Calculated properties

When In₄GaN₃As₂ [R3m, #160] (P = 10 GPa) is calculated with DFT-PBE, the computed electronic band gap is 0.00 eV. When cubic CsPbF₃ [Pm3̄m, #221] (+1.5% biaxial strain parallel to (001)) is calculated with PBE+D3, the energy difference ΔE with respect to the unstrained lattice is 3.012 meV/atom and the avg. in-plane stress (+ = tension) is 1.339 GPa. We ran DFT (LDA) on YAlO3 [R32] (remark: without LO-TO splitting) and found that its top zone-centre optical mode is 719 cm^-1. We ran PET-OMat-S (machine-learned potential) on HfC [P3m1, #156] and found that its V/N is 15.8 Å^3/atom.